Simulation summary

DFT-r2SCAN run on titanium germanide Ti2Ge [I4/mcm], (1 0 1) slab, 7.8 Å slab finished: density of states within about 0.2 eV of the Fermi energy = 0.820 states/eV per atom
DFT-r2SCAN run on Pt4NiCu4 intermetallic [I4/mmm] finished: density of states within about 0.2 eV of the Fermi energy = 0.757 states/eV per atom, arithmetic mean of the Voigt and Reuss shear moduli = 60.53 GPa, aggregate Young's modulus Y (VRH) = 165.9 GPa, elastic tensor component C11 = 306.8 GPa, elastic tensor component C12 = 152.8 GPa, elastic tensor component C13 = 191.0 GPa
AM05 run on FePt2Ni8 intermetallic, film, in (100) orientation,, thickness t ≈ 12 Å (ordered-cell indices), Pd substitution at the outermost Pt sites finished: density of states within about 0.2 eV of the Fermi energy = 1.198 states/eV per atom, spin polarization P close to the Fermi level = -70.61 %, largest on-site spin moment = 2.712 μ_B
DFT-HSE06 run on α-iron disilicide, (1 1 0) slab, 7.6 Å slab finished: density of states within about 0.2 eV of the Fermi energy = 0.324 states/eV per atom
DFT-HSE06 run on cobalt nitride Co8N [Fm-3m], (1 1 1) slab, 16.4 Å slab (remark: doubtful: the cells may be in different spin or electronic states, so their differences needn't come from the stated change) finished: density of states within about 0.2 eV of the Fermi energy = 0.191 states/eV per atom, spin polarization P close to the Fermi level = 38.26 %, largest on-site spin moment = 2.191 μ_B
DFT-r2SCAN run on alpha-TiAu, (1 0 0) slab, 9.9 Å slab finished: density of states within about 0.2 eV of the Fermi energy = 0.806 states/eV per atom
BEEF-vdW run on RhAuIn4 intermetallic [P4/mmm] finished: density of states within about 0.2 eV of the Fermi energy = 0.459 states/eV per atom
DFT-HSE06 run on gold antimonide Au3Sb2, film, in (0001) orientation,, film thickness ~8 Å finished: density of states within about 0.2 eV of the Fermi energy = 0.416 states/eV per atom
DFT-PBEsol run on μ-Ta6Fe7, (10-11) slab, 12.3 Å slab finished: density of states within about 0.2 eV of the Fermi energy = 1.222 states/eV per atom, spin polarization P close to the Fermi level = -8.93 %, largest on-site spin moment = 2.091 μ_B
DFT-HSE06 run on Y2IrNi [Amm2] finished: density of states within about 0.2 eV of the Fermi energy = 0.500 states/eV per atom, average band velocity magnitude at E_F = 4.659 10⁵ m/s
DFT (LDA) run on L12 Pt3Sn, (3 1 1) slab, 3.6 Å slab finished: density of states within about 0.2 eV of the Fermi energy = 0.946 states/eV per atom
DFT (LDA) run on ordered AlP0.5As0.5 [P-6m2] finished: density of states within about 0.2 eV of the Fermi energy = 0.225 states/eV per atom, average band velocity magnitude at E_F = 5.538 10⁵ m/s
vdW-DF-cx run on hafnium selenide Hf3Se [Cmcm] finished: density of states within about 0.2 eV of the Fermi energy = 0.632 states/eV per atom
DFT-HSE06 run on Mo2Zn, (10-10) film, about 12 Å thick ({211} on the underlying cubic axes), with Nb for the outermost Mo finished: density of states within about 0.2 eV of the Fermi energy = 0.415 states/eV per atom, spin polarization P close to the Fermi level = 23.13 %, largest on-site spin moment = 0.218 μ_B
v2-sregTM run on HfZr3Nb [P-1] finished: density of states within about 0.2 eV of the Fermi energy = 1.255 states/eV per atom
PBEsol+SOC run on Sr2Pd intermetallic, film, in (001) orientation,, film thickness ~10 Å finished: density of states within about 0.2 eV of the Fermi energy = 0.613 states/eV per atom
BEEF-vdW run on Cu2In2Sb [C2/m], (010) surface, 11.5 Å film finished: density of states within about 0.2 eV of the Fermi energy = 0.368 states/eV per atom
DFT-HSE06 run on nickel tin antimonide NiSnSb [R-3m], (0001) slab, 14.1 Å slab finished: density of states within about 0.2 eV of the Fermi energy = 0.456 states/eV per atom
DFT-PBEsol run on Sc2Ti2Ge2N [I4/mmm], (1 0 0) slab, 4.0 Å slab finished: density of states within about 0.2 eV of the Fermi energy = 0.980 states/eV per atom
vdW-DF2 run on yttrium indium nitride Y6In2N [Fm-3m], (1 1 1) slab, 22.1 Å slab finished: density of states within about 0.2 eV of the Fermi energy = 0.919 states/eV per atom
DFT-r2SCAN run on MgIr4 intermetallic, film, in (110) orientation,, t_film ≈ 13 Å, surface ∥ parent {210}_cubic finished: density of states within about 0.2 eV of the Fermi energy = 0.763 states/eV per atom
DFT-r2SCAN run on BaMgAu2Al2 intermetallic [P-3m1], (11-20) slab, 9.0 Å slab finished: density of states within about 0.2 eV of the Fermi energy = 0.406 states/eV per atom
DFT-PBEsol run on gold indium silicide Au4InSi [P-1], (1 0 0) slab, 8.9 Å slab (remark: doubtful: the cells may differ in a second way, such as a distortion that only some of them made, so their differences needn't come from the stated change) finished: density of states within about 0.2 eV of the Fermi energy = 0.359 states/eV per atom
DFT (LDA) run on Ta2Co3Cu3 [Cm], (010) surface, 3.6 Å film finished: density of states within about 0.2 eV of the Fermi energy = 0.911 states/eV per atom, spin polarization P close to the Fermi level = -36.56 %, largest on-site spin moment = 1.102 μ_B
DFT-r2SCAN run on titanium arsenide Ti2As [Pnma], (0 0 1) slab, 4.1 Å slab finished: density of states within about 0.2 eV of the Fermi energy = 1.234 states/eV per atom
DFT-HSE06 run on CaYPd4Al2 intermetallic [P-6m2], (11-20) slab, 8.6 Å slab finished: density of states within about 0.2 eV of the Fermi energy = 0.414 states/eV per atom
r2SCAN+D3(BJ) run on indium bismuth telluride InBi2Te4 [R-3m] finished: density of states within about 0.2 eV of the Fermi energy = 0.463 states/eV per atom
DFT-PBEsol run on lanthanum manganese nitride La3Mn2N5 [Immm], (0 1 0) slab, 7.5 Å slab (remark: not the ground state) finished: density of states within about 0.2 eV of the Fermi energy = 0.350 states/eV per atom, spin polarization P close to the Fermi level = 23.88 %
mBEEF run on NbRu3Ge2 [P4/mmm], (101) surface, 11.4 Å film finished: density of states within about 0.2 eV of the Fermi energy = 0.493 states/eV per atom
r2SCAN+SOC run on Hf2ZrCN2 [Immm], (1 0 0) slab, 9.7 Å slab finished: density of states within about 0.2 eV of the Fermi energy = 0.380 states/eV per atom
DFT-PBEsol run on GaGe2Sb [I-42d], (1 1 0) slab, 6.3 Å slab (remark: doubtful) finished: density of states within about 0.2 eV of the Fermi energy = 0.242 states/eV per atom
DFT-r2SCAN run on Ni2CuIn intermetallic [I4/mmm], (1 0 0) slab, 3.8 Å slab finished: density of states within about 0.2 eV of the Fermi energy = 0.799 states/eV per atom